Computed values

Compound, Space group, Theory, Result, measured
MoSTe, R3m, r²SCAN+rVV10, hole mass (harmonic mean over directions) 0.947 m_e; shear modulus (Hill average) 33.20 GPa; Young's modulus (Hill average) 81.85 GPa; elastic constant C11 174.8 GPa; elastic constant C12 43.34 GPa; elastic constant C13 16.39 GPa, -
AlSb, F-43m, PBEsol, calculated band gap 1.13 eV, "band gap = 1.58 eV (sphalerite, 300 K, indirect)"